Calculated properties

Ag-Cu compound Ag7Cu [No. 65] / r2SCAN meta-GGA / near-Fermi-level density of states (DOS, window half-width ≈ 0.4 eV) 0.253 states/eV per atom
Cu2 Ge1 Hg1 S2 Te2 [No. 42], zinc dopant on a copper site, 1-in-8 replacement / r2SCAN-L / near-Fermi-level density of states (DOS, window half-width ≈ 0.4 eV) 0.159 states/eV per atom
hafnium zirconium aluminum carbide Hf2Zr2Al2C5 [No. 8], iron dopant on an aluminum site (4-fold site), 1-in-6 replacement / DFT-LDA / near-Fermi-level density of states (DOS, window half-width ≈ 0.4 eV) 0.374 states/eV per atom
CsCl-type nickel monoaluminide, silicon dopant on a nickel site, 1-in-16 replacement / HSE06 hybrid DFT / near-Fermi-level density of states (DOS, window half-width ≈ 0.4 eV) 0.262 states/eV per atom
MgCuPI [Pmm2], Te substituting for P, 12.5% Te / r2SCAN meta-GGA / near-Fermi-level density of states (DOS, window half-width ≈ 0.4 eV) 0.421 states/eV per atom
ZrFe4Al8 [I4/mmm], neutral Al vacancy (14-fold site), 26-atom cell / HISS / near-Fermi-level density of states (DOS, window half-width ≈ 0.4 eV) 0.300 states/eV per atom / electron spin polarization in an energy window around E_F -19.30 % / total spin magnetic moment of the cell 18.17 μ_B / largest atomic spin magnetic moment 2.703 μ_B
lanthanum cobalt carbide LaCoC [No. 131] / DFT-LDA / near-Fermi-level density of states (DOS, window half-width ≈ 0.4 eV) 0.770 states/eV per atom
MoSi2-type Ti2Pd [No. 139], indium dopant on a titanium site, 1-in-18 replacement / r2SCAN+D3(BJ)+SOC / near-Fermi-level density of states (DOS, window half-width ≈ 0.4 eV) 0.764 states/eV per atom
C1 Hf6 N1 [No. 163], lead dopant on a hafnium site, 1-in-24 replacement / HSE06 hybrid DFT / near-Fermi-level density of states (DOS, window half-width ≈ 0.4 eV) 0.451 states/eV per atom
titanium niobium tungsten nitride TiNbW2N4 [No. 38], carbon dopant on a nitrogen site (next to 2 Nb, 1 Ti and 3 W), 1-in-12 replacement / HSE06 hybrid DFT / near-Fermi-level density of states (DOS, window half-width ≈ 0.4 eV) 0.132 states/eV per atom
Sr-Al compound Sr3Al11 [No. 71] / BEEF-vdW / near-Fermi-level density of states (DOS, window half-width ≈ 0.4 eV) 0.393 states/eV per atom
Ge1 N2 Sc3 [No. 194], arsenic dopant on a nitrogen site, 1-in-12 replacement / DFT (PBEsol) / near-Fermi-level density of states (DOS, window half-width ≈ 0.4 eV) 0.215 states/eV per atom
Ru-Pt-Al compound RuPtAl2 [No. 123], neutral platinum-on-aluminum antisite defect, 32-atom supercell / r2SCAN+SOC / near-Fermi-level density of states (DOS, window half-width ≈ 0.4 eV) 0.227 states/eV per atom
Mg6Sn5Bi [C2/m] / BEEF-vdW / near-Fermi-level density of states (DOS, window half-width ≈ 0.4 eV) 0.422 states/eV per atom
cubic Laves phase TiCo2, arsenic dopant on a titanium site, 1-in-8 replacement / HSE06 hybrid DFT / near-Fermi-level density of states (DOS, window half-width ≈ 0.4 eV) 0.499 states/eV per atom / electron spin polarization in an energy window around E_F -1.24 % / total spin magnetic moment of the cell 17.98 μ_B / largest atomic spin magnetic moment 1.912 μ_B
Fe-Rh-Co compound FeRh2Co [No. 119] / HSE06 hybrid DFT / near-Fermi-level density of states (DOS, window half-width ≈ 0.4 eV) 0.453 states/eV per atom / electron spin polarization in an energy window around E_F -44.30 % / largest atomic spin magnetic moment 3.429 μ_B
D022 niobium trialuminide, beryllium dopant on an aluminum site (site 1 of 2), doped with 6.67% beryllium / r2SCAN+rVV10 / near-Fermi-level density of states (DOS, window half-width ≈ 0.4 eV) 0.224 states/eV per atom
zirconium vanadium tungsten carbide ZrV2WC2 [No. 51] / HSE06 hybrid DFT / near-Fermi-level density of states (DOS, window half-width ≈ 0.4 eV) 0.336 states/eV per atom
γ2-Mn5Al8 [R3m], Hg substituting for Al (next to 8 Al and 3 Mn), 1 in 16 / r2SCAN meta-GGA / near-Fermi-level density of states (DOS, window half-width ≈ 0.4 eV) 0.469 states/eV per atom / electron spin polarization in an energy window around E_F -23.93 % / total spin magnetic moment of the cell 28.81 μ_B / largest atomic spin magnetic moment 3.329 μ_B
titanium aluminum carbide Ti8AlC4 [No. 87] / r2SCAN meta-GGA / near-Fermi-level density of states (DOS, window half-width ≈ 0.4 eV) 0.564 states/eV per atom
Ba-Ca-Cu-Al compound BaCaCuAl [No. 160], zinc dopant on an aluminum site, 1-in-7 replacement / DFT (PBEsol) / near-Fermi-level density of states (DOS, window half-width ≈ 0.4 eV) 0.906 states/eV per atom
titanium niobium vanadium nitride Ti3Nb2VN6 [No. 25], bismuth dopant on a niobium site (site 1 of 2), 1-in-8 replacement / DFT-LDA / near-Fermi-level density of states (DOS, window half-width ≈ 0.4 eV) 0.464 states/eV per atom
MnNiZn6 [P4/mmm] / DFT (PBEsol) / near-Fermi-level density of states (DOS, window half-width ≈ 0.4 eV) 0.393 states/eV per atom / electron spin polarization in an energy window around E_F -9.83 % / largest atomic spin magnetic moment 2.865 μ_B
Hf4CN2 [P1] / DFT (PBEsol) / near-Fermi-level density of states (DOS, window half-width ≈ 0.4 eV) 0.287 states/eV per atom
Ba-Ag-In compound Ba2AgIn2 [No. 12] / r2SCAN meta-GGA / near-Fermi-level density of states (DOS, window half-width ≈ 0.4 eV) 0.533 states/eV per atom
La2YRh4Sb3 [P-4m2], neutral O interstitial, 30-atom cell / HSE06 hybrid DFT / near-Fermi-level density of states (DOS, window half-width ≈ 0.4 eV) 0.477 states/eV per atom
Hf-Ti-Al compound Hf2Ti2Al3 [No. 65], neutral hafnium vacancy, 28-atom supercell / r2SCAN meta-GGA / near-Fermi-level density of states (DOS, window half-width ≈ 0.4 eV) 0.675 states/eV per atom
TiHf6Zr2 [Amm2] / AM05 / near-Fermi-level density of states (DOS, window half-width ≈ 0.4 eV) 0.988 states/eV per atom / excess enthalpy over a mechanical mixture of P6/mmm TiZr8 and P6/mmm TiHf8 -11.09 meV/atom
N3 O3 Y8 [No. 21] / TM / near-Fermi-level density of states (DOS, window half-width ≈ 0.4 eV) 0.519 states/eV per atom
Cr-Fe-Rh compound CrFe4Rh [No. 216], nickel dopant on a rhodium site, 1-in-4 replacement / DFT (PBEsol) (remark: doubtful) / near-Fermi-level density of states (DOS, window half-width ≈ 0.4 eV) 0.941 states/eV per atom / electron spin polarization in an energy window around E_F 3.44 % / total spin magnetic moment of the cell 21.99 μ_B / largest atomic spin magnetic moment 2.135 μ_B
Sr-Pt-Sn compound Sr3PtSn3 [No. 2], germanium dopant on a tin site (next to 1 Pt and 1 Sn), 1-in-12 replacement / optB88-vdW / near-Fermi-level density of states (DOS, window half-width ≈ 0.4 eV) 0.452 states/eV per atom
La6 N1 O1 Sn2 [No. 225] / r2SCAN meta-GGA / near-Fermi-level density of states (DOS, window half-width ≈ 0.4 eV) 0.748 states/eV per atom